Calculated properties

SnSi5 in P3m1, no. 156 by WC => calculated Eg 0.00 eV
CaCu5-type Co5Y, +1.5% biaxial strain in the (0001) plane by DFT (PBE) => calculated Eg 0.00 eV
wurtzite cadmium selenide in P63mc, no. 186, +2% uniaxial strain along [0001] by GW (G0W0 from PBE) => calculated Eg 1.22 eV; vs expt.: unstrained CdSe (hexagonal, P63mc): band gap = 1.8 eV
Tl2Te5 in I4/m, no. 87 by r²SCAN+D3(BJ) (remark: doubtful: the gap is so narrow that the bands may be crossed or inverted) => calculated Eg 0.11 eV